{"formula": "dicobalt silicide (Co2Si)", "sg": "P-62m", "case": "using the Pd2Si cell parameters", "xc": "PBEsol+DMFT", "largest lasting magnetic moment of any d shell in the paramagnetic regime [Bohr magnetons]": 1.258, "highest instantaneous on-site magnetic moment of the d electrons [Bohr magnetons]": 1.719, "mass enhancement factor": 3.472}
{"formula": "Nb2CSb MAX phase", "sg": "P6_3/mmc", "xc": "PBEsol+DMFT", "largest lasting magnetic moment of any d shell in the paramagnetic regime [Bohr magnetons]": 0.088, "highest instantaneous on-site magnetic moment of the d electrons [Bohr magnetons]": 1.703, "mass enhancement factor": 1.084}
{"formula": "Pd3Cd2", "sg": "I4/mmm", "xc": "PBEsol+DMFT", "largest lasting magnetic moment of any d shell in the paramagnetic regime [Bohr magnetons]": 0.006, "highest instantaneous on-site magnetic moment of the d electrons [Bohr magnetons]": 0.505, "mass enhancement factor": 1.008}
{"formula": "bcc molybdenum", "xc": "PBEsol+DMFT", "largest lasting magnetic moment of any d shell in the paramagnetic regime [Bohr magnetons]": 0.000, "highest instantaneous on-site magnetic moment of the d electrons [Bohr magnetons]": 1.748, "mass enhancement factor": 1.098}
{"formula": "FeIr2Al3", "sg": "P4/mmm", "xc": "PBEsol+DMFT", "largest lasting magnetic moment of any d shell in the paramagnetic regime [Bohr magnetons]": 0.298, "highest instantaneous on-site magnetic moment of the d electrons [Bohr magnetons]": 1.607, "mass enhancement factor": 1.343}
{"formula": "TiAg5", "sg": "P4/mmm", "xc": "PBEsol+DMFT", "largest lasting magnetic moment of any d shell in the paramagnetic regime [Bohr magnetons]": 0.594, "highest instantaneous on-site magnetic moment of the d electrons [Bohr magnetons]": 1.776, "mass enhancement factor": 1.360}
{"formula": "Fe5SiAs", "sg": "P4/mmm", "xc": "PBEsol+DMFT", "largest lasting magnetic moment of any d shell in the paramagnetic regime [Bohr magnetons]": 1.989, "highest instantaneous on-site magnetic moment of the d electrons [Bohr magnetons]": 2.381}
{"formula": "Zr2CrFe3", "sg": "R-3m", "xc": "PBEsol+DMFT", "remark": "not the ground state", "largest lasting magnetic moment of any d shell in the paramagnetic regime [Bohr magnetons]": 0.942, "highest instantaneous on-site magnetic moment of the d electrons [Bohr magnetons]": 2.346, "mass enhancement factor": 2.089}
{"formula": "Nb2AsP", "sg": "R3m", "case": "using the Hf2AsP cell parameters", "xc": "PBEsol+DMFT", "largest lasting magnetic moment of any d shell in the paramagnetic regime [Bohr magnetons]": 0.214, "highest instantaneous on-site magnetic moment of the d electrons [Bohr magnetons]": 1.759, "mass enhancement factor": 1.137}
{"formula": "Nb2NiAl8", "sg": "P4/mmm", "xc": "PBEsol+DMFT", "largest lasting magnetic moment of any d shell in the paramagnetic regime [Bohr magnetons]": 0.162, "highest instantaneous on-site magnetic moment of the d electrons [Bohr magnetons]": 1.720, "mass enhancement factor": 1.078}
{"formula": "Ag2CrInO4", "sg": "C2/m", "xc": "PBEsol+DMFT", "remark": "not the ground state", "largest lasting magnetic moment of any d shell in the paramagnetic regime [Bohr magnetons]": 2.948, "highest instantaneous on-site magnetic moment of the d electrons [Bohr magnetons]": 3.081}
{"formula": "PtRhIn2", "sg": "P4/mmm", "xc": "PBEsol+DMFT", "largest lasting magnetic moment of any d shell in the paramagnetic regime [Bohr magnetons]": 0.070, "highest instantaneous on-site magnetic moment of the d electrons [Bohr magnetons]": 1.138, "mass enhancement factor": 1.067}
{"formula": "VMoSSe3", "sg": "P3m1", "xc": "PBEsol+DMFT", "largest lasting magnetic moment of any d shell in the paramagnetic regime [Bohr magnetons]": 0.558, "highest instantaneous on-site magnetic moment of the d electrons [Bohr magnetons]": 1.865, "mass enhancement factor": 1.545}
{"formula": "nickel ditelluride (NiTe2)", "sg": "Pa-3", "xc": "PBEsol+DMFT", "largest lasting magnetic moment of any d shell in the paramagnetic regime [Bohr magnetons]": 0.106, "highest instantaneous on-site magnetic moment of the d electrons [Bohr magnetons]": 1.006}
{"formula": "TaMoN", "sg": "P4/nmm", "xc": "PBEsol+DMFT", "largest lasting magnetic moment of any d shell in the paramagnetic regime [Bohr magnetons]": 0.057, "highest instantaneous on-site magnetic moment of the d electrons [Bohr magnetons]": 1.709, "mass enhancement factor": 1.051}
{"formula": "HfV3P2", "sg": "I4mm", "xc": "PBEsol+DMFT", "largest lasting magnetic moment of any d shell in the paramagnetic regime [Bohr magnetons]": 0.540, "highest instantaneous on-site magnetic moment of the d electrons [Bohr magnetons]": 1.967, "mass enhancement factor": 1.315}
{"formula": "ZrVCoSi2", "sg": "I-4m2", "xc": "PBEsol+DMFT", "largest lasting magnetic moment of any d shell in the paramagnetic regime [Bohr magnetons]": 1.208, "highest instantaneous on-site magnetic moment of the d electrons [Bohr magnetons]": 2.154}
{"formula": "Sc3CoNi2", "sg": "P4/mmm", "xc": "PBEsol+DMFT", "largest lasting magnetic moment of any d shell in the paramagnetic regime [Bohr magnetons]": 0.288, "highest instantaneous on-site magnetic moment of the d electrons [Bohr magnetons]": 1.453, "mass enhancement factor": 1.295}
{"formula": "PdCoO2 delafossite", "case": "+3.6% shear deformation between [11-20] and [1-100]", "xc": "PBEsol+DMFT", "largest lasting magnetic moment of any d shell in the paramagnetic regime [Bohr magnetons]": 0.041, "highest instantaneous on-site magnetic moment of the d electrons [Bohr magnetons]": 1.032, "mass enhancement factor": 1.216}
{"formula": "La2NiN2", "sg": "I4/mmm", "xc": "PBEsol+DMFT", "largest lasting magnetic moment of any d shell in the paramagnetic regime [Bohr magnetons]": 0.015, "highest instantaneous on-site magnetic moment of the d electrons [Bohr magnetons]": 0.870, "mass enhancement factor": 1.094}
{"formula": "W2ZrMoS8", "sg": "P3m1", "xc": "PBEsol+DMFT", "largest lasting magnetic moment of any d shell in the paramagnetic regime [Bohr magnetons]": 0.002, "highest instantaneous on-site magnetic moment of the d electrons [Bohr magnetons]": 1.738, "mass enhancement factor": 1.002}
{"formula": "SrPdF6", "sg": "Fm-3m", "case": "biaxially strained by +1% in the (001) plane", "xc": "PBEsol+DMFT", "largest lasting magnetic moment of any d shell in the paramagnetic regime [Bohr magnetons]": 0.035, "highest instantaneous on-site magnetic moment of the d electrons [Bohr magnetons]": 0.996}
{"formula": "MnNiO2", "sg": "Cmmm", "case": "under 12 GPa pressure", "xc": "PBEsol+DMFT", "largest lasting magnetic moment of any d shell in the paramagnetic regime [Bohr magnetons]": 4.767, "highest instantaneous on-site magnetic moment of the d electrons [Bohr magnetons]": 4.789}
{"formula": "LaYMn2Co2Sb4", "sg": "C222", "xc": "PBEsol+DMFT", "largest lasting magnetic moment of any d shell in the paramagnetic regime [Bohr magnetons]": 2.770, "highest instantaneous on-site magnetic moment of the d electrons [Bohr magnetons]": 3.085}